DFT results

Formula; Space group; Case; Method; Remark; Result
monoclinic Mg3 O8 Si2 Zn1; Cm; -; RS-DDH; -; calculated smallest valence-to-conduction band gap at the same k-point 7.066 eV
rhombohedral Au2 In1 Sb1; R-3m; -; HSE06 hybrid DFT; -; "density of states N(E) averaged over approximately E_F ± 0.2 eV 0.383 states/eV per atom; average electron speed at the Fermi level 12.53 10⁵ m/s"
cubic Ga4 Mn1; Im-3m; at a pressure of 4 GPa; rMS-RPBEl; -; total magnetic moment per atom 0.00 μB per atom
trigonal C6 Hf1 Si3 Ta2; P3m1; -; optB86b-vdW; -; atomic volume 12.6 Å³ per atom
tetragonal Bi1 Br1 Ca4 S2; I4/mmm; -; BEEF-vdW; -; calculated band gap 1.29 eV
trigonal Al3 Hf1 Mn1 Ti1 Zr1; P3m1; -; r2SCAN meta-GGA; doubtful; formation energy from the elements -0.37 eV per atom
monoclinic Br1 Cl1 Cs1 Hg1 I1; P2_1/m; -; DFT (PBEsol); -; "polycrystalline shear wave velocity 0.736 km s⁻¹; elastic-constant Debye temperature T_D 70.58 K"
orthorhombic Hg4 Se2 Te3 Zn1; Imm2; -; DFT (PBEsol); -; "modulus of rigidity (Hill average) 15.49 GPa; VRH Young's modulus 41.88 GPa; Poisson's ratio (Hill) 0.352; longitudinal sound speed in the polycrystalline material 2.986 km s⁻¹; polycrystalline shear wave velocity 1.427 km s⁻¹; elastic-constant Debye temperature T_D 152.5 K"